Computed values

Crystal, Symmetry, System, Functional, Remark, Result
monoclinic Ti5Zn2Ga5, C2/m, "point defect V_Ti^{×} (next to 6 Ga, 2 Ti and 4 Zn), relative to the pure elements, supercell of 36 atoms", optPBE-vdW, doubtful: it includes the strain energy of another functional's geometry, formation energy E_f 1.79 eV
hexagonal Zr2GaN, P6_3/mmc, "point defect Nb_Zr, site fraction 1/16", r2SCAN, -, unit cell dimension a 3.251 Å; c-axis lattice parameter 13.95 Å; average bond length at the dopant site (3 nearest neighbors) 2.223 Å; lattice volume change on a per-atom basis -0.941 %
LaPTe, -, "thin film exposing the (010) face, ≈8-Å-thick layer, indices in the ordered crystal's lattice basis", PBEsol, -, ionisation energy 4.31 eV
(10-11) hexagonal YFe6Si6 surface, P6/mmm, slab thickness = 7.4 Å, PBEsol, -, WF 4.81 eV
PbZnTe2, P3m1, "sheet, 2 layers", HISS+SOC, doubtful, electron affinity (EA) 4.22 eV
monoclinic Sn2Si5C, Pm, "point defect Sn_Si^{×} (site 4 of 5), 32-atom supercell", HSE06, -, N(E) within ~0.4 eV of EF 0.176 states/eV per atom
tetragonal Fe6GeSi, P4/mmm, "point defect C_i^{×}, 32-atom supercell", PBEsol, -, N(E) within ~0.4 eV of EF 1.005 states/eV per atom; near-EF spin polarization -45.76 %; net spin magnetization integrated over the cell 43.68 Bohr magnetons; largest local magnetic moment (spin contribution) 2.180 Bohr magnetons
Cu7Zn2, P-62m, -, PBEsol, -, K0 151 GPa
LaPdAuGe2, P4/nmm, "(100) surface, 8.8 Å film", vdW-DF-cx, -, N(E) within ~0.2 eV of EF 0.652 states/eV per atom
ZrPd2Cu, -, "thin film exposing the (100) face, film thickness ca. 8 Å, Miller indices {110} in the underlying tetragonal lattice, Au substitution at the outermost Cu positions", r2SCAN, -, N(E) within ~0.2 eV of EF 0.814 states/eV per atom
tetragonal RuPt4Pd3, I4/mmm, "point defect Pd_Ru^{×}, relative to the pure elements, supercell of 32 atoms", HSE06, doubtful: it includes the strain energy of another functional's geometry, formation energy E_f -0.49 eV
trigonal GdAl2Si2, P-3m1, -, r2SCAN, -, N(E) within ~0.4 eV of EF 0.310 states/eV per atom; near-EF spin polarization 1.47 %; largest local magnetic moment (spin contribution) 6.847 Bohr magnetons